First-principles data

Compound  Space group  Case  Method  Result
W3GeSi5  Fmm2  (100) surface plane, 6.8 Å film  PBEsol  ⟨dNN⟩ 2.532 angstrom; slab thickness d between the centres of the outermost atoms 5.034 angstrom; shortest interatomic distance d_min 2.486 angstrom
Ge2PBr  Pmn2_1  2D form, 2 layers  rev-vdW-DF2  ⟨dNN⟩ 2.500 angstrom; geometric thickness (center to center of the outermost atoms) 19.60 angstrom; mean interlayer distance 11.01 angstrom
Ti2NbN3  I4/mmm  (001) surface, 6.4 Å film  PBEsol  ⟨dNN⟩ 2.073 angstrom; slab thickness d between the centres of the outermost atoms 4.466 angstrom; shortest interatomic distance d_min 2.000 angstrom
HfSiC2  R3m  (11-20) surface, 6.6 Å film  PBEsol  ⟨dNN⟩ 1.914 angstrom; slab thickness d between the centres of the outermost atoms 5.242 angstrom; shortest interatomic distance d_min 1.815 angstrom
ilmenite SnMgO3  -  (0001) surface plane, 14.1 Å film  PBEsol  ⟨dNN⟩ 2.011 angstrom; slab thickness d between the centres of the outermost atoms 12.28 angstrom; shortest interatomic distance d_min 1.900 angstrom
WCoP  Pnma  (010) surface plane, 7.4 Å film  PBEsol  ⟨dNN⟩ 2.275 angstrom; slab thickness d between the centres of the outermost atoms 5.772 angstrom; shortest interatomic distance d_min 2.185 angstrom
ordered Sc0.5In0.5N  P4/mmm  (110) surface plane, 6.8 Å film  r²SCAN  ⟨dNN⟩ 2.245 angstrom; slab thickness d between the centres of the outermost atoms 4.631 angstrom; shortest interatomic distance d_min 2.194 angstrom
ordered In0.4Ga0.6P  Imm2  (100) surface plane, 8.0 Å film  PBE  ⟨dNN⟩ 2.400 angstrom; slab thickness d between the centres of the outermost atoms 6.699 angstrom; shortest interatomic distance d_min 2.345 angstrom
ordered Cd0.5Hg0.5S  P3m1  (11-20) surface plane, 4.2 Å film  PBEsol  ⟨dNN⟩ 2.438 angstrom; slab thickness d between the centres of the outermost atoms 2.456 angstrom; shortest interatomic distance d_min 2.434 angstrom
W4Ti  Fmmm  (010) surface plane, 4.5 Å film  PBEsol  ⟨dNN⟩ 2.593 angstrom; slab thickness d between the centres of the outermost atoms 2.256 angstrom; shortest interatomic distance d_min 2.535 angstrom
MnCuSrAs2  I-4m2  (100) surface plane, 6.0 Å film  PBEsol  ⟨dNN⟩ 2.534 angstrom; slab thickness d between the centres of the outermost atoms 4.343 angstrom; shortest interatomic distance d_min 2.317 angstrom
PtZnAs2  R3m  (11-20) surface plane, 6.0 Å film  PBEsol  ⟨dNN⟩ 2.413 angstrom; slab thickness d between the centres of the outermost atoms 4.899 angstrom; shortest interatomic distance d_min 2.379 angstrom
TaHfB2  P4/mmm  (110) surface plane, 7.0 Å film  r²SCAN  ⟨dNN⟩ 2.311 angstrom; slab thickness d between the centres of the outermost atoms 5.003 angstrom; shortest interatomic distance d_min 2.209 angstrom
CuLiClBr  P3m1  (11-20) surface plane, 3.9 Å film  PBEsol  ⟨dNN⟩ 2.265 angstrom; slab thickness d between the centres of the outermost atoms 2.450 angstrom; shortest interatomic distance d_min 2.205 angstrom
rutile VO2  P42/mnm  (001) surface, 7.1 Å film  PBE  ⟨dNN⟩ 1.836 angstrom; slab thickness d between the centres of the outermost atoms 5.666 angstrom; shortest interatomic distance d_min 1.772 angstrom
Ru2Rh  Cmcm  (001) surface, 10.7 Å film  PBEsol  ⟨dNN⟩ 2.595 angstrom; slab thickness d between the centres of the outermost atoms 8.525 angstrom; shortest interatomic distance d_min 2.568 angstrom